* LiBiF₄ [I4₁/a]: r2SCAN meta-GGA vib. free energy (50 K) 45 meV per atom, vib. free energy (100 K) 42 meV per atom, vib. free energy (200 K) 28 meV per atom, vib. free energy (298 K) 5 meV per atom, vib. free energy (600 K) -107 meV per atom, vib. free energy (1000 K) -314 meV per atom
* ZnSeO₄ [Cmcm]: r2SCAN meta-GGA vib. free energy (50 K) 72 meV per atom, vib. free energy (100 K) 70 meV per atom, vib. free energy (200 K) 60 meV per atom, vib. free energy (298 K) 43 meV per atom, vib. free energy (600 K) -44 meV per atom, vib. free energy (1000 K) -215 meV per atom
* BiAl₂Se₄ [P4/nnc]: r²SCAN+rVV10 vib. free energy (50 K) 33 meV per atom, vib. free energy (100 K) 28 meV per atom, vib. free energy (200 K) 6 meV per atom, vib. free energy (298 K) -25 meV per atom, vib. free energy (600 K) -165 meV per atom, vib. free energy (1000 K) -408 meV per atom
* wolframite-type ScNbO₄: r2SCAN meta-GGA vib. free energy (50 K) 71 meV per atom, vib. free energy (100 K) 70 meV per atom, vib. free energy (200 K) 62 meV per atom, vib. free energy (298 K) 48 meV per atom, vib. free energy (600 K) -31 meV per atom, vib. free energy (1000 K) -190 meV per atom
* BaCaGe [Pnma]: r2SCAN meta-GGA vib. free energy (50 K) 20 meV per atom, vib. free energy (100 K) 13 meV per atom, vib. free energy (200 K) -15 meV per atom, vib. free energy (298 K) -55 meV per atom, vib. free energy (600 K) -220 meV per atom, vib. free energy (1000 K) -500 meV per atom
* Zn₂SiO₄ phase II: r2SCAN meta-GGA vib. free energy (50 K) 79 meV per atom, vib. free energy (100 K) 77 meV per atom, vib. free energy (200 K) 69 meV per atom, vib. free energy (298 K) 54 meV per atom, vib. free energy (600 K) -26 meV per atom, vib. free energy (1000 K) -186 meV per atom
* MnTeO₃ [Pnma]: r²SCAN+U vib. free energy (50 K) 56 meV per atom, vib. free energy (100 K) 54 meV per atom, vib. free energy (200 K) 43 meV per atom, vib. free energy (298 K) 23 meV per atom, vib. free energy (600 K) -77 meV per atom, vib. free energy (1000 K) -265 meV per atom
* YIn(PO₄)₂ [I4̄m2]: r2SCAN meta-GGA vib. free energy (50 K) 89 meV per atom, vib. free energy (100 K) 88 meV per atom, vib. free energy (200 K) 80 meV per atom, vib. free energy (298 K) 67 meV per atom, vib. free energy (600 K) -7 meV per atom, vib. free energy (1000 K) -156 meV per atom
* Ti₇SiN₈ [Fm3̄m]: r2SCAN meta-GGA vib. free energy (50 K) 74 meV per atom, vib. free energy (100 K) 74 meV per atom, vib. free energy (200 K) 68 meV per atom, vib. free energy (298 K) 56 meV per atom, vib. free energy (600 K) -16 meV per atom, vib. free energy (1000 K) -166 meV per atom
* β-Li₂TiO₃: r2SCAN meta-GGA vib. free energy (50 K) 72 meV per atom, vib. free energy (100 K) 71 meV per atom, vib. free energy (200 K) 65 meV per atom, vib. free energy (298 K) 53 meV per atom, vib. free energy (600 K) -21 meV per atom, vib. free energy (1000 K) -173 meV per atom
* ScNi2Si3 [I4/mmm]: r2SCAN meta-GGA vib. free energy (50 K) 48 meV per atom, vib. free energy (100 K) 47 meV per atom, vib. free energy (200 K) 36 meV per atom, vib. free energy (298 K) 16 meV per atom, vib. free energy (600 K) -84 meV per atom, vib. free energy (1000 K) -275 meV per atom
* Pd₄S [P4̄2₁c]: r2SCAN meta-GGA vib. free energy (50 K) 27 meV per atom, vib. free energy (100 K) 22 meV per atom, vib. free energy (200 K) 0.0 meV per atom, vib. free energy (298 K) -33 meV per atom, vib. free energy (600 K) -178 meV per atom, vib. free energy (1000 K) -429 meV per atom
* Zr₅Te₄ [I4/m]: r2SCAN meta-GGA vib. free energy (50 K) 26 meV per atom, vib. free energy (100 K) 21 meV per atom, vib. free energy (200 K) -1 meV per atom, vib. free energy (298 K) -34 meV per atom, vib. free energy (600 K) -179 meV per atom, vib. free energy (1000 K) -431 meV per atom
* Ba2Co(AsO4)2 [P-1]: r²SCAN+U vib. free energy (50 K) 64 meV per atom, vib. free energy (100 K) 61 meV per atom, vib. free energy (200 K) 48 meV per atom, vib. free energy (298 K) 27 meV per atom, vib. free energy (600 K) -73 meV per atom, vib. free energy (1000 K) -261 meV per atom
* CaMg2SbAs [P3m1]: r²SCAN+rVV10 vib. free energy (50 K) 32 meV per atom, vib. free energy (100 K) 28 meV per atom, vib. free energy (200 K) 10 meV per atom, vib. free energy (298 K) -19 meV per atom, vib. free energy (600 K) -151 meV per atom, vib. free energy (1000 K) -385 meV per atom
* BaIn2F8 [C2/m]: r2SCAN meta-GGA vib. free energy (50 K) 47 meV per atom, vib. free energy (100 K) 45 meV per atom, vib. free energy (200 K) 32 meV per atom, vib. free energy (298 K) 11 meV per atom, vib. free energy (600 K) -95 meV per atom, vib. free energy (1000 K) -294 meV per atom